DFT results

formula  space group  functional  electronic density of states at the Fermi level N(E_F) [per eV per atom]
BaMg6Sn6  Immm, #71  r2SCAN  0.45
Ti2Pd8Ge  Immm, #71  r2SCAN  0.40